First-principles data

## LiNi15Si6Te6 (P-31m, no. 162)
DFT (r2SCAN) results
ΔH_f: -0.42 eV atom⁻¹

## BaAgPO4 (Pnma, no. 62)
DFT (r2SCAN) results
ΔH_f: -2.37 eV atom⁻¹

## TlCaB5O10 (P21/c, no. 14)
DFT (r2SCAN) results
ΔH_f: -2.47 eV atom⁻¹

## RbHfTi2N4 (P21/m, no. 11)
DFT (r2SCAN) results
ΔH_f: -1.51 eV atom⁻¹

## Rb6In2NHS5 (P1, no. 1)
r2SCAN+rVV10 results
ΔH_f: -1.05 eV atom⁻¹

## Sr3Bi4O9 (P3, no. 143)
r2SCAN+rVV10 results
ΔH_f: -1.92 eV atom⁻¹

## Ag7NiAl7SiTe16 (P2, no. 3)
HSEsol results
ΔH_f: -0.39 eV atom⁻¹

## β-lutetium borate
DFT (r2SCAN) results
ΔH_f: -3.32 eV atom⁻¹

## Mo3AsTe3 (P63/m, no. 176)
r2SCAN+rVV10 results
ΔH_f: -0.17 eV atom⁻¹

## KCa2La2Fe2TiSbO12 (P-1, no. 2)
DFT (r2SCAN) results
ΔH_f: -2.75 eV atom⁻¹

## Mg15ZnO16 (Im-3m)
r2SCAN+rVV10 results
ΔH_f: -2.94 eV atom⁻¹

## CaGaAlGe (P-3m1, no. 164)
DFT (r2SCAN) results
ΔH_f: -0.51 eV atom⁻¹

## Ta5C4N (R3m, no. 160)
DFT (r2SCAN) results
ΔH_f: -0.78 eV atom⁻¹

## calcium gallate (CaGa2O4) (Pna21, no. 33)
DFT (r2SCAN) results
ΔH_f: -2.45 eV atom⁻¹

## W2O4(P2O7) (Pnma, no. 62)
r2SCAN+rVV10 results
ΔH_f: -2.29 eV atom⁻¹

## Pb3Ir2Te3 (R-3, no. 148)
r2SCAN+rVV10 results
ΔH_f: -0.29 eV atom⁻¹